Simulation summary

GGA-PBE run on tetragonal HfZrN₂ (hafnium zirconium nitride) (space group P4/mmm) finished: length of lattice vector a = 3.228 Å, c-axis lattice parameter = 4.574 Å, ρ_calc = 10.37 g/cm³, mean distance to the closest neighbouring atom = 2.283 Å, shortest interatomic distance d_min = 2.283 Å